Computed values

bare Ru(0001), reaction WF6 → WF5* + F*, 1.01 nm² cell, gas at 10 Pa by transition-state theory on optB88-vdW//r2SCAN+rVV10 (remark: r2SCAN+rVV10 missed its lab check on sticking probabilities; a higher saddle may lie on the way) -> activation energy for reaction out of the adsorbed state from the Arrhenius equation at 250 °C 0.08 eV, log k (base 10, k in s⁻¹) for the surface reaction from the adsorbed state at 250 °C 12.1, common logarithm of the rate coefficient for the reverse process (per second) at 250 °C 9.1, log10 of the one-way (forward) rate per site in s⁻¹ at 250 °C, with no reverse reaction 4.1
amorphous multicomponent oxide with In, Ga and Zn cations in a mole ratio of 1:1:2, O atom (bonded to 3 In and 1 Zn; 3.89 Å from the defect) at interstitial H (charge +1; as a hydroxyl; nearest metals Zn at 2.5 Å, Zn at 2.6 Å, In at 2.7 Å, In at 2.8 Å and Ga at 2.9 Å) by LAK on r2SCAN geometries (remark: such values missed their lab check; a learned potential made the glass; includes a lasting rearrangement of the glass) -> C_Q (e²qQ/h) of ¹⁷O -2.78 MHz
diamond cubic silicon (space group Fd-3m), C_Si-Ga_Si associate, charge -1, atom: C with 3 Si at 1.97 Å and 1 Ga at 2.15 Å, part of the defect by HSE06 ΔSCF on r2SCAN geometries (remark: such values missed their lab check; one k-point can split like atoms by about 0.3 eV) -> C 1s BE shift referenced to the carbon-on-silicon defect with charge 0 -0.85 eV
gaseous IrCp(CO)(PH3), name: carbonyl(cyclopentadienyl)(phosphine)iridium by ωB97M-V without VV10//ωB97X-D3(BJ) (remark: not checked against measurements) -> average static electronic dipole polarizability 19.4 Å3
Zn at the Cu(111)/TaN(0001) coincidence interface with Ta-terminated WC-type TaN, one solute atom per 0.66 nm², matched at 4:3 surface cells, rotated by 30°, TaN strained by -0.6% and -0.6% by r²SCAN (remark: not checked against measurements; an idealized interface, with no sites tried inside the TaN; the host has moments that may be an artifact; the conductor would break within itself first) -> free-surface segregation energy, solute on the TaN fracture surface, referenced to a substitutional site in bulk copper (negative if bound) -0.28 eV
initially bare Cu(111), after adsorbing 18.2 Cl per nm², removal of one surface atom as CuCl2(g), 0.66 nm² cell by r2SCAN+rVV10 (remark: not checked against measurements; a rebuilt layer, which a real surface needn't reach; an upper bound; r2SCAN+rVV10's magnetism here may be an artefact) -> removal energy at the easiest site found, with any ligands taken from the surface 2.35 eV
adlayer of NiCp on Ni-terminated δ-Ni2Si(100) (axes b < a < c), 1.57 nm² cell by rev-vdW-DF2 (remark: not checked against measurements; lies above a mixture of thinner and denser layers in rev-vdW-DF2) -> average formation energy per adsorbate at a coverage of 1.9 nm⁻², relative to bulk Ni and gas-phase CH4 and H2 4.47 eV, average formation energy per adsorbate at a coverage of 5.1 nm⁻², relative to bulk Ni and gas-phase CH4 and H2 5.65 eV
the gas-phase ion-pair formation e⁻ + TaF5(PH3) → TaF4(PH3)⁺ + F⁻ + e⁻ by r2SCAN-D4//ωB97X-D3(BJ) (remark: not checked against measurements) -> thermodynamic threshold energy at 0 K 9.48 eV
a-SiO2 with a surface OH coverage of 4.1 per nm², H2 adsorbed on a full inhibitor layer of (dimethylamino)trimethylsilane (bound by SiMe3(NMe2) + H* → SiC3H9* + C2H7N; 2.8 per nm²), 1.45 nm² cell, gas at 10 Pa by transition-state theory on rev-vdW-DF2//r2SCAN+rVV10 (remark: r2SCAN+rVV10 missed its lab check on layers' densities and losses; one patch of a glass that a learned potential made; the slab has a lower form) -> log10 of the equilibrium fractional coverage by the intact molecule at 250 °C, ignoring reactions -6.6
polar Pca2₁ phase of ZrO2 with 3.12 cat.% Mg and 6.25 cat.% Ta, stress-free, one quasi-random Zr29Ta2MgO64 cell, single domain, axis 1 the long one and 3 along the polarization as counted from fluorite by r2SCAN+rVV10 -> clamped-ion contribution to the piezoelectric constant e33 0.65 C/m2, e33^int -2.33 C/m2, clamped-ion elastic modulus C33 427 GPa
wurtzite-structure AlN containing 16.7 at.% lithium and 16.7 at.% tantalum relative to total cations, stress-free, one quasi-random Al32Li8Ta8N48 cell by r2SCAN+rVV10 (remark: this method missed its lab check; functionals disagree widely) -> thickness-mode electromechanical coupling coefficient kt² 27.0 %
amorphous phase of InGaZnO4 (3 K/ps quench), O atom (bonded to 3 In and 1 Ga; to 2 In and 1 Ga without the defect; 2.57 Å from the defect) at interstitial H (charge -1; as a hydroxyl; nearest metals Ga at 2.4 Å, Zn at 2.5 Å, Zn at 2.6 Å, In at 2.7 Å and In at 2.8 Å) by HSE06 on r2SCAN geometries (remark: such values missed their lab check; a learned potential made the glass; metals trap two of the electrons, and in HSE06 such forms are almost never as stable as charge +1; includes a lasting rearrangement of the glass) -> C_Q (e²qQ/h) of ¹⁷O 3.93 MHz
gas-phase reaction Co(EtCp)2 → Co(EtCp)(CH3) + cyclo[C(CH2)CHCHCHCH] by r2SCAN-D4//PBE0-D3(BJ) (remark: not checked against measurements; a ground state's spin is unsure) -> reaction enthalpy at 298 K 295.7 kJ mol⁻¹
gas-phase dissociative ionization e⁻ + ZnEt(OSiMe3) → Zn(OSiMe3)⁺ (rearranged) + C2H5 + 2 e⁻ by PBE0-D3(BJ)//ωB97X-D3(BJ) (remark: not checked against measurements) -> thermodynamic threshold energy at 0 K 8.98 eV
gallium and tantalum co-doped HfO2, monoclinic P21/c polymorph, 12.5% and 12.5% of cation sites respectively, stress-free, one quasi-random Hf24Ga4Ta4O64 cell by r2SCAN+rVV10 (remark: not checked against measurements) -> isotropic aggregate bulk modulus, (KV + KR)/2 209 GPa, shear modulus (Voigt–Reuss–Hill average) 92 GPa
the reaction AlH3(N(CH3)3)(g) + 1/2 [RhCl3]2(g) → RhAl(s) + N(CH3)3(g) + 3 HCl(g) by rev-vdW-DF2 (remark: this method missed its lab check, putting depositions too far uphill) -> ZPE-uncorrected reaction energy (electronic energies only) -3.82 eV, ΔG at 200 °C with each gas at 1 bar -5.30 eV, ΔG at 300 °C with each gas at 1 bar -5.59 eV, ΔG at 400 °C with each gas at 1 bar -5.88 eV
HfSiO4 (hafnium silicate) (space group I41/amd), V_Hf defect, charge -1, spin 1/2, about C1 symmetry, nucleus: Hf with 8 O at 1.97 to 2.36 Å, 2.36 Å from the atom with the most spin by PBEsol on HSE06 geometries (remark: this charge is never the stable one; the isotropic part lacks core polarization) -> ¹⁷⁷Hf isotropic hyperfine parameter a_iso -10.3 MHz, ¹⁷⁷Hf anisotropic hyperfine parameter b (A∥ = a + 2b) -0.43 MHz
the gas-phase ion-pair formation e⁻ + Lu(OH)3 → Lu(OH)2⁺ + OH⁻ + e⁻ by CCSD(T)//ωB97X-D3(BJ) (remark: not checked against measurements) -> thermodynamic threshold energy at 0 K 9.46 eV
aqueous cleavage of the Si-N bond of SiF3-NHSiH3 (a cluster model of silicon nitride) by acetic acid, 3 further explicit waters, etchant at 1 mol/L, associative path by ωB97M-V/C-PCM//B3LYP-D4 (remark: this method missed its lab check) -> ΔGRC relative to isolated reactants (T = 25 °C) 27.3 kJ mol⁻¹, ΔG(INT1, adduct) at 25 °C relative to separated reactants 19.3 kJ mol⁻¹, ΔG(IM2) relative to isolated reactants (adduct, T = 25 °C) 30.2 kJ mol⁻¹, Gibbs free energy of the third intermediate (adduct) relative to the separated reactants at 25 °C -6.2 kJ mol⁻¹, G(TS4) − G(separated reactants) for Si–O bond formation at 25 °C 14.6 kJ mol⁻¹, ΔG(separated reactants → adduct Int4) at 25 °C -1.5 kJ mol⁻¹
Dy-doped α-PbO2-type TiO2 (2 Dy_Ti + 1 V_O per 12 f.u.), lowest arrangement found, stress-free, space group P1 by r2SCAN+rVV10 (remark: not checked against measurements; the α-PbO2-type cell is partly reconstructed; the α-PbO2-type cell's phonons weren't tested) -> min(a, b, c) 4.645 angstrom, middle value of the three lattice constants 5.031 angstrom, largest of the lattice constants a, b and c 5.578 angstrom, volume per formula unit 32.54 Å3, maximum atomic displacement from ideal positions 0.72 angstrom
Ta5N6 (space group P63/mcm), r2SCAN structure by HSE06 + Boltzmann transport with a constant relaxation time (remark: the same calculation in r2SCAN missed its lab check on Hall coefficients for a constant mean free path; a component's sign depends on the scattering that is assumed) -> normal Hall coefficient at 295 K (low field along a, negative for n-type conduction) -7.63 ×10⁻¹⁰ m³/C, ordinary Hall resistivity per unit field ρH/B at 295 K for weak B along c (negative for electron-like conduction) -2.47 ×10⁻¹⁰ m³/C, ordinary ⟨RH⟩ (295 K, B → 0, orientation average) -5.91 ×10⁻¹⁰ m³/C
an isolated pair of neutral Ne and S atoms, lowest electronic state found, relative to the separate atoms by scalar-relativistic PBE0 (remark: not checked against measurements) -> interatomic potential at 0.8 Å 87.10 eV, interatomic potential at 0.9 Å 52.19 eV, interatomic potential at 1 Å 32.20 eV, interatomic potential at 1.1 Å 20.42 eV, interatomic potential at 1.2 Å 13.31 eV, interatomic potential at 1.3 Å 8.947 eV
gas-phase ion-pair formation e⁻ + MoCp(CO)(NO) → MoCp(CO)⁺ + NO⁻ + e⁻ by ωB97M-V//ωB97X-D3(BJ) (remark: not checked against measurements; far from the other functionals) -> thermodynamic threshold energy at 0 K 9.24 eV
tBuNH2 adsorbed on Ir(111), with a quarter layer of O in fcc hollows (2×2), coverage 0.98 per nm², intact by rev-vdW-DF2 (remark: not checked against measurements) -> adsorption energy (negative if bound) -1.66 eV
gaseous AlBr3(thf)⁺, doublet, cation of: tribromo(tetrahydrofuran)aluminium by ωB97X-D3(BJ) -> charge on the Al atom from Hirshfeld population analysis (HPA) 0.43 e, algebraically smallest Hirshfeld charge of an individual bromine atom -0.09 e, max. Hirshfeld charge on one Br atom 0.10 e, Hirshfeld charge on the tetrahydrofuran ligand 0.47 e, Hirshfeld spin density on Al 0.01, lowest Hirshfeld spin population on a single Br atom 0.00
gas-phase reaction Ru3(CO)12 → Ru3(CO)11 + CO by r2SCAN-D4//PBE0-D3(BJ) (remark: the same calculation in ωB97M-V missed its lab check) -> reaction enthalpy at 298 K 160.7 kJ mol⁻¹
an O vacancy near the interface of SiO2 on Si(001) (model 2), 1.4 Å into the Si from interface 1, total charge +1, reaction: Si-H-Si → Si-Si + H on a nearby anion by r²SCAN (remark: one path at one site in one model; not checked against measurements) -> forward activation energy 1.69 eV, reverse barrier 1.03 eV, reaction energy ΔEr (EFS − EIS) 0.66 eV
hydroxylated monoclinic HfO2(-111), with 2.3 terminal OH and 2.3 bridging OH per nm², intact adsorbed XeF2, coverage 0.76 per nm² by r2SCAN on r2SCAN+rVV10 geometries (remark: at best metastable, as a reacted form is lower) -> change in the vacuum energy level from the adsorbate-free to the adsorbate-covered surface -0.19 eV
TaN (tantalum nitride) (space group P-6m2), (0001) surface plane, WC-type structure, 17.3 Å slab, with a stepped cut in a cell of 2.94 × 5.09 Å, for the Ta atom 1.13 Å below the outermost atom by r²SCAN (remark: r2SCAN probably overstates the clean faces' magnetism) -> Bader charge 1.37 e, shortest Ta-N interatomic distance 1.94 angstrom
amorphous Si3N4 with surface densities of 4.3 NH2 and 4.3 NH per nm², reaction [C5H7O2]* + Ru(EtCp)(dmpd) → dmpd* + [C5H7O2]Ru(EtCp) (Ru(EtCp)(dmpd) = (2,4-dimethylpentadienyl)(ethylcyclopentadienyl)ruthenium) at a full inhibitor layer of acetylacetone (enol) (bound by Hacac + NH2* → C5H7O2* + NH3; 3.4 per nm²), less one molecule per cell,, 1.16 nm² cell, gas at 10 Pa by transition-state theory on rev-vdW-DF2//r2SCAN+rVV10 (remark: not checked against measurements; crowded by its periodic images; from a constrained structure, not a true saddle; its edge-sharing tetrahedra may be unusually reactive; one patch of a glass that a learned potential made; the final products' energy is unknown; the slab has a lower form; with estimated vibrations) -> log10 of the site-normalised net rate (s⁻¹) at 150 °C, parallel reactions not considered -76.3, log10 of the site-normalised net rate (s⁻¹) at 250 °C, parallel reactions not considered -61.9, log10 of the site-normalised net rate (s⁻¹) at 350 °C, parallel reactions not considered -52.0
the reaction Ti(N(CH3)2)2Cl2* → Ti(N(CH3)2)2Cl* + Cl* on N/Ti-terminated TiN(100) by RPBE//rev-vdW-DF2 -> barrier height from the adsorbed reactant to the transition state 1.03 eV, transition-state level on the energy profile, with the gas-phase reactant as zero 0.38 eV
(Al, Ta) co-doped rutile TiO2 with 1 Al and 1 Ta on Ti sites in 8 formula units, lowest arrangement found, (101) film clamped to the lattice of RuO2, space group P1 by r2SCAN+rVV10 (remark: not checked against measurements; for one orientation of the dopants) -> maximum oxygen offset with respect to its site in the ideal structure 0.08 angstrom